{"formula": "Cd2OSe", "sg": "Pnma", "case": "(100) surface, 6.0 Å film", "xc": "HSE03", "theoretical band gap [eV]": 1.1}
{"formula": "Ca2NF", "sg": "Fd-3m, no. 227", "xc": "N12", "mean electron mass [electron masses]": 0.46}
{"formula": "Y8GaSb3Te4", "sg": "R-3m, no. 166", "xc": "GGA-PBEsol", "density of states within about 0.4 eV of the Fermi level [states/eV per atom]": 0.319}
{"formula": "La4SbTe7", "sg": "P-4m2, no. 115", "case": "neutral tellurium vacancy (V_Te) (site 3 of 5), supercell of 24 atoms", "xc": "rMS-RPBEl", "density of states within about 0.4 eV of the Fermi level [states/eV per atom]": 0.166}